Computed values

body-centered tetragonal NbO₂ in No. 88 | r2SCAN0 (remark: of the electrons alone, at long wavelengths) | real part of the refractive index 2.51 | refractive index anisotropy (Δn) 0.331
rutile SnO2 in P42/mnm, on the r2SCAN structure | r2SCAN with independent particles and G0W0's gap, at 589 nm | real part of the refractive index 1.94 | refractive index anisotropy (Δn) 0.0747; vs measured: refractive index = 2.006 (rutile), size of the birefringence = 0.096 (cassiterite (tetragonal))
NaClO₃ in No. 198 | revPBE+D3 (remark: of the electrons alone, at long wavelengths) | real part of the refractive index 1.53 | refractive index anisotropy (Δn) 0.000; vs measured: refractive index = 1.513 (at 656.3 nm, 298 K)
grossular garnet Ca₃Al₂Si₃O₁₂ | B3LYP (remark: of the electrons alone, at long wavelengths) | real part of the refractive index 1.72 | refractive index anisotropy (Δn) 0.000; vs measured: refractive index = 1.735 (grossular, at 589 nm)
rock salt MgS, structure from r2SCAN relaxation | r2SCAN with independent particles and G0W0's gap, at 589 nm | real part of the refractive index 2.21 | refractive index anisotropy (Δn) 0.000; vs measured: refractive index = 2.271 (B1, at 589 nm)
wurtzite CdSe in P63mc | HSEsol (remark: of the electrons alone, at long wavelengths) | real part of the refractive index 2.48 | refractive index anisotropy (Δn) 0.0206; vs measured: refractive index = 2.45, size of the birefringence = 0.0195 (single crystal, at 2600 nm)
zinc-blende AlP in F-43m | r2SCANh (remark: of the electrons alone, at long wavelengths) | real part of the refractive index 2.66 | refractive index anisotropy (Δn) 0.000; vs measured: refractive index = 3 (zincblende, 298 K)
olivine LiMgPO₄, r2SCAN+rVV10 optimized structure | DFT-r2SCAN (remark: of the electrons alone, at long wavelengths) | real part of the refractive index 1.61 | refractive index anisotropy (Δn) 0.0186
CaV₂O₆ in No. 12 | r2SCANh (remark: of the electrons alone, at long wavelengths) | real part of the refractive index 1.88 | refractive index anisotropy (Δn) 0.199
tetragonal ADA (NH₆AsO₄) | revPBE+D3 (remark: of the electrons alone, at long wavelengths) | real part of the refractive index 1.61 | refractive index anisotropy (Δn) 0.105; vs measured: refractive index = 1.5777 (at 589 nm, in the basal plane)
double perovskite Ca₂AlTaO₆ | DFT-r2SCAN (remark: of the electrons alone, at long wavelengths) | real part of the refractive index 2.00 | refractive index anisotropy (Δn) 0.0143
rutile TiO₂ in No. 136, structure from r2SCAN relaxation | DFT-HSE06 (remark: on the structure from r²SCAN, of the electrons alone, at long wavelengths) | real part of the refractive index 2.46 | refractive index anisotropy (Δn) 0.207; vs measured: refractive index = 2.76 (rutile, powder), size of the birefringence = 0.287 (rutile, at 589 nm)